First-principles data

rhombohedral Re$_2$PtC [R-3m] by r²SCAN -> modulus of rigidity (G) 133 GPa, E 354 GPa
Mo36N19 [C2/m] by r²SCAN -> modulus of rigidity (G) 112 GPa, E 300 GPa
tetragonal Mg$_2$RuAl [P4mm] by r²SCAN -> modulus of rigidity (G) 56 GPa, E 134 GPa
orthorhombic Sc$_4$TeSe$_5$ [Fdd2] by r²SCAN+rVV10 -> modulus of rigidity (G) 35 GPa, E 85 GPa
tetragonal VW$_2$O$_6$ [P4$_2$/mnm] by r²SCAN -> modulus of rigidity (G) 128 GPa, E 332 GPa
triclinic InMo$_2$O$_4$ [P-1] by r²SCAN -> modulus of rigidity (G) 34 GPa, E 83 GPa
tetragonal FeCo$_2$Ni$_2$ [I4/mmm] by r²SCAN -> modulus of rigidity (G) 102 GPa, E 262 GPa
orthorhombic Cu$_3$MoAsSe$_3$ [Cmc2$_1$] by r²SCAN -> modulus of rigidity (G) 26 GPa, E 65 GPa